Simulation summary

Rh4Co5Ni (P-6m2), +3% uniaxial strain along [11-20], other dimensions held by DFT-PBEsol -> density of states N(E) averaged over approximately E_F ± 0.2 eV 1.331 states/eV per atom, spin polarization near the Fermi level -11.47 %, maximum local spin moment 1.771 Bohr magnetons, σ_uniaxial (tensile > 0) 11.18 GPa